crystal & symmetry & case & functional & remark & result & lab value \\
\hline
Sn & - & film, in (100) orientation,, ~12 Å thick, outermost Sn replaced by In & GGA-PBE & doubtful: the k-mesh, or the interpolation on it, may be too coarse & near-Fermi-level density of states (DOS, window half-width ≈ 0.2 eV) 0.541 states/eV per atom & - \\
TiWAgCu2 & I4mm & (110) surface, 5.7 Å film & GGA-PBEsol & - & near-Fermi-level density of states (DOS, window half-width ≈ 0.2 eV) 1.218 states/eV per atom & - \\
FeCoSi4 & R-3m & - & GGA-PBEsol & - & near-Fermi-level density of states (DOS, window half-width ≈ 0.2 eV) 0.581 states/eV per atom & - \\
CsCl-type CoSi & Pm-3m & (110) surface, 5.9 Å film & GGA-PBE & - & near-Fermi-level density of states (DOS, window half-width ≈ 0.2 eV) 0.658 states/eV per atom; spin polarization ratio near the Fermi energy 4.78 %; maximum local spin moment 0.181 μB & - \\
HfZr2CN2 & P-3m1 & - & r²SCAN & - & near-Fermi-level density of states (DOS, window half-width ≈ 0.2 eV) 0.270 states/eV per atom & - \\
TiSi & Cmmm & (100) surface, 7.3 Å film & RPBE & doubtful: the k-mesh, or the interpolation on it, may be too coarse & near-Fermi-level density of states (DOS, window half-width ≈ 0.2 eV) 0.729 states/eV per atom & - \\
TiVO4 & I-4m2 & (100) surface plane, 3.8 Å thick & GGA-PBE & - & near-Fermi-level density of states (DOS, window half-width ≈ 0.2 eV) 0.570 states/eV per atom; spin polarization ratio near the Fermi energy 78.08 %; maximum local spin moment 0.723 μB & - \\
W2Mo & P-3m1 & (10-10) surface plane, 15.4 Å thick & DFT-LDA & - & near-Fermi-level density of states (DOS, window half-width ≈ 0.2 eV) 0.601 states/eV per atom & - \\
NiAgCu2 & P21/m & (010) surface, 5.3 Å film & GGA-PBEsol & doubtful & near-Fermi-level density of states (DOS, window half-width ≈ 0.2 eV) 0.582 states/eV per atom & - \\
B20 MnSi & - & - & r²SCAN+rVV10 & - & near-Fermi-level density of states (DOS, window half-width ≈ 0.2 eV) 0.425 states/eV per atom; spin polarization ratio near the Fermi energy 6.23 %; maximum local spin moment 2.154 μB & ordered moment = 0.4 μB (B20, for Mn, approximate, low-temperature helical phase) \\
Heusler LiAg2In & - & - & GGA-PBE & - & near-Fermi-level density of states (DOS, window half-width ≈ 0.2 eV) 0.288 states/eV per atom; mean Fermi speed 12.21 10⁵ m/s & - \\
TaNb3 & Fm-3m & - & WC & - & near-Fermi-level density of states (DOS, window half-width ≈ 0.2 eV) 1.486 states/eV per atom; mean Fermi speed 5.297 10⁵ m/s & - \\
Li3Ga2 & R-3m & - & r²SCAN & - & near-Fermi-level density of states (DOS, window half-width ≈ 0.2 eV) 0.177 states/eV per atom & - \\
HfTe2 & P-3m1 & ultrathin sheet, 1-layer slab & LDA (VWN) & - & near-Fermi-level density of states (DOS, window half-width ≈ 0.2 eV) 0.302 states/eV per atom & - \\
FeCoB & Ima2 & (010) surface plane, 7.6 Å thick & GGA-PBE & - & near-Fermi-level density of states (DOS, window half-width ≈ 0.2 eV) 0.847 states/eV per atom; spin polarization ratio near the Fermi energy -46.09 %; maximum local spin moment 2.572 μB & - \\
Au2In3Sn & R-3m & (10-11) surface plane, 8.0 Å thick & GGA-PBEsol & doubtful & near-Fermi-level density of states (DOS, window half-width ≈ 0.2 eV) 0.405 states/eV per atom & - \\
PtNiGeSi & P4mm & (110) surface plane, 7.0 Å thick & GGA-PBE & doubtful & near-Fermi-level density of states (DOS, window half-width ≈ 0.2 eV) 0.274 states/eV per atom & - \\
Ga2AlPSb2 & P3m1 & - & GGA-PBEsol & - & near-Fermi-level density of states (DOS, window half-width ≈ 0.2 eV) 0.046 states/eV per atom; isotropic shear modulus μ (Hill approximation) 32.32 GPa; VRH Young's modulus 81.89 GPa; C11 103.0 GPa; C12 36.43 GPa; C13 31.49 GPa & - \\
Nb2SC MAX phase & - & (11-20) surface plane, 8.2 Å thick & GGA-PBEsol & - & near-Fermi-level density of states (DOS, window half-width ≈ 0.2 eV) 0.535 states/eV per atom & - \\
HfMoN2 & P-6m2 & - & GGA-PBEsol & - & near-Fermi-level density of states (DOS, window half-width ≈ 0.2 eV) 0.614 states/eV per atom; mean Fermi speed 2.893 10⁵ m/s & - \\
Zr2TaC3 & I4/mmm & (001) surface plane, 13.8 Å thick & GGA-PBEsol & - & near-Fermi-level density of states (DOS, window half-width ≈ 0.2 eV) 0.192 states/eV per atom & - \\
SiO2 & - & film, in (100) orientation,, ~8 Å thick, outermost O replaced by Se & DFT-LDA & - & near-Fermi-level density of states (DOS, window half-width ≈ 0.2 eV) 0.086 states/eV per atom & - \\
VCo2Sn & Fm-3m & (110) surface, 6.4 Å film & RPBE & - & near-Fermi-level density of states (DOS, window half-width ≈ 0.2 eV) 1.147 states/eV per atom; spin polarization ratio near the Fermi energy 35.56 %; maximum local spin moment 0.931 μB & - \\
PdNiSi2 & P2_1/m & (010) surface plane, 5.1 Å thick & GGA-PBEsol & - & near-Fermi-level density of states (DOS, window half-width ≈ 0.2 eV) 0.372 states/eV per atom & - \\
Y2Ni2Ge & Immm & (100) surface plane, 6.1 Å thick & GGA-PBEsol & - & near-Fermi-level density of states (DOS, window half-width ≈ 0.2 eV) 0.799 states/eV per atom & - \\
PtCu3 & Pmmm & (110) surface, 4.3 Å film & GGA-PBE & doubtful & near-Fermi-level density of states (DOS, window half-width ≈ 0.2 eV) 0.543 states/eV per atom & - \\
tetrataenite (NiFe) & - & (110) surface plane, 8.9 Å thick & GGA-PBE & - & near-Fermi-level density of states (DOS, window half-width ≈ 0.2 eV) 0.854 states/eV per atom; maximum local spin moment 2.963 μB & - \\
TiIrO4 & Cmmm & - & RPBE & - & near-Fermi-level density of states (DOS, window half-width ≈ 0.2 eV) 0.378 states/eV per atom & - \\
W5Mo & Cmmm & (010) surface plane, 9.0 Å thick & GGA-PBEsol & doubtful & near-Fermi-level density of states (DOS, window half-width ≈ 0.2 eV) 0.829 states/eV per atom & - \\
Nb2AsP & Imm2 & (010) surface plane, 5.1 Å thick & rev-vdW-DF2 & - & near-Fermi-level density of states (DOS, window half-width ≈ 0.2 eV) 0.965 states/eV per atom & - \\
Ta2VC3 & Immm & (001) surface plane, 9.2 Å thick & r²SCAN & - & near-Fermi-level density of states (DOS, window half-width ≈ 0.2 eV) 0.493 states/eV per atom & - \\
NbSi2C3 & P3m1 & (11-20) surface plane, 4.7 Å thick & r²SCAN & - & near-Fermi-level density of states (DOS, window half-width ≈ 0.2 eV) 0.215 states/eV per atom & - \\